Calculated properties

At the DFT-LDA level, an atomically thin sheet of AsSbSTe₂ [R3m, #160] (3-layer slab) shows a calculated direct gap Eg,dir of 0.554 eV.

According to optB88-vdW, the (0 1 0) ordered Sc₀.₇₅Al₀.₂₅N surface [C2/m, #12] (7.7 Å thick film) has an EA of 2.77 eV.

At the DFT (PBEsol) level, a (112̄0) slab of Si₃C (approximately 8 Å thick, with Sn on the outermost Si sites) shows a work function of 4.12 eV.

At the optB88-vdW level, the neutral nitrogen vacancy (site 3 of 3) in Hf₅N₅O₂ [C2/m, #12] (supercell size: 36 atoms) shows an electronic DOS in a window of about ±0.4 eV centered on the Fermi energy of 0.121 states/eV per atom.

According to rSCAN, a germanium dopant on a phosphorus site (site 3 of 3) in ordered InP₀.₇₅As₀.₂₅ [Pm, #6] (1/12 substitution) has a calculated largest spacing between adjacent energy levels near the Fermi level of 0.435 eV and a calculated energy separation between the highest filled and lowest empty states of 0.000 eV.

At the AM05 level, the (001) surface of FeB-type TiSi [Pnma] (10.0 Å film) shows a work function of 3.78 eV.

According to LAK, an atomically thin sheet of Sn₃PtSe₈ [C2/m, #12] (2-layer slab) has an EA of 4.81 eV.

According to DFT (PBE), the (1 0 0) WIrO₄ surface [P4̄2₁m, #113] (6.9 Å thick film) has a specific surface energy of 1.16 J m-2.

At the DFT-LDA level, a neutral F interstitial in Mo2SSe3 [P3m1] (24-atom cell) shows a calculated largest spacing between adjacent energy levels near the Fermi level of 0.301 eV and a calculated energy separation between the highest filled and lowest empty states of 0.000 eV.

According to LDA+U, NiTiO₂Br₂ [Pmm2, #25] has a mean atomic volume of 17.0 Å^3/atom.

According to DFT (PBEsol), the (11-20) surface of InAlSb2 [P3m1] (4.5 Å film) has an EA of 3.77 eV.

According to DFT-LDA, the (0 0 1) PdTe₂ surface [Pa3̄, #205] (10.0 Å thick film) has a work function of 4.84 eV.

According to DFT (PBEsol), the (0001) Ga₃NO₃ surface [P6₃/m, #176] (4.7 Å thick film) has a mean NN distance of 1.796 Å, a vertical distance between the film's topmost and bottommost nuclei of 4.010 Å and a smallest interatomic separation of 1.743 Å.

According to r2SCAN meta-GGA, the (0 0 1) CoNiGeSi surface [P2₁/m, #11] (5.8 Å thick film) has a work function of 4.51 eV.

According to DFT-LDA, Ti₂CTe₂ [I4/mmm, #139] (remark: doubtful: it includes the strain energy of another functional's geometry) has an enthalpy of formation of -0.43 eV per atom.

At the SevenNet-0 (machine-learned potential) level, Ni2InSb [Pmn21] shows a Voigt–Reuss–Hill shear modulus of 17.46 GPa and an isotropic Young's modulus in the Voigt–Reuss–Hill (VRH) scheme of 49.68 GPa.

According to TPSS, ordered Cs₀.₅K₀.₅CdCl₃ [Fm3̄m, #225] (remark: doubtful: it includes the strain energy of another functional's geometry) has a CsCdCl₃–KCdCl₃ mixing energy (Pm3̄m endmembers as reference) of 0.791 meV/atom.

According to r2SCAN meta-GGA, the (0 1 0) surface of nisbite (NiSb₂) (6.4 Å thick film) (remark: doubtful: it includes the strain energy of another functional's geometry) has a specific surface energy of 0.91 J m-2.

At the DFT (PBEsol) level, the (1 0 0) WCrSi₄ surface [C2/m, #12] (11.5 Å thick film) (remark: doubtful) shows an electronic DOS in a window of about ±0.2 eV centered on the Fermi energy of 0.556 states/eV per atom.

At the DFT (PBE) level, the (11-20) surface of RuRh [R-3m] (6.7 Å film) shows an electronic DOS in a window of about ±0.2 eV centered on the Fermi energy of 1.591 states/eV per atom.

According to PET-OMat-S+D3(BJ) (machine-learned potential), ordered GaSb₀.₄P₀.₄As₀.₂ [P1, #1] has a bulk modulus B0 of 63 GPa.

At the r²SCAN+rVV10 level, a neutral Te-on-Ge antisite in Ge2As2Te5 [P-3m1] (36-atom cell, from the pure elements) (remark: doubtful: it includes the strain energy of another functional's geometry) shows an E_form of 0.84 eV.

At the r2SCAN meta-GGA level, SnGeSi [C2/m] shows a calculated bandgap energy of 0.28 eV.

According to DFT-LDA, the (100) surface of InGa2As3 [Imm2] (4.1 Å film) has a mean NN distance of 2.420 Å, a vertical distance between the film's topmost and bottommost nuclei of 2.568 Å and a smallest interatomic separation of 2.386 Å.

At the DFT (PBE) level, NaMnH₄ [Cmmm, #65] shows an electronic DOS in a window of about ±0.2 eV centered on the Fermi energy of 0.200 states/eV per atom, an electron spin polarization in an energy window around EF of -68.76 % and a largest local magnetic moment (spin contribution) of 2.808 Bohr magnetons.

According to PET-MAD-S 1.6+D3(BJ) (machine-learned potential), the (1 1 0) chalcopyrite AgInSe₂ surface [I4̄2d, #122] (6.6 Å thick film) has a specific surface energy of 0.47 J m-2.

At the DFT (PBE) level, the neutral tantalum vacancy in ordered Ta₀.₂₅Nb₀.₇₅C [P6̄m2, #187] (32-atom cell, μi = μi(pure element)) (remark: doubtful: it includes the strain energy of another functional's geometry) shows an E_form of 4.35 eV.

At the rev-vdW-DF2 level, In substituting for Pt (next to 3 S, 1 Se and 2 Te) in Pt3TeS3Se2 [Cm] (1 in 9) shows a unit-cell parameter a of 11.98 Å, a b of 3.740 Å, a lattice constant c of 8.254 Å, an average of the 6 shortest interatomic distances from the doping site of 2.729 Å and a relative change in mean atomic volume of 3.369 %.

At the r2SCAN meta-GGA level, the neutral hafnium vacancy (site 2 of 3) in Hf₃WAl₂C₂ [P3m1, #156] (supercell size: 32 atoms) shows an electronic DOS in a window of about ±0.4 eV centered on the Fermi energy of 0.434 states/eV per atom.

At the DFT (PBE) level, the (0 1 0) Y₂Sc₃N₅ surface [Immm, #71] (9.3 Å thick film) shows an EA of 3.15 eV.

At the DFT (PBEsol) level, the (010) surface of AlH3 [Pnnm] (3.7 Å film) shows a specific surface energy of 0.51 J m-2.

At the PET-MAD-S 1.6 (machine-learned potential) level, the (0 1 0) ordered CsK₀.₅Rb₀.₅S₃ surface [Cm, #8] (11.4 Å thick film) shows a specific surface energy of 0.26 J m-2.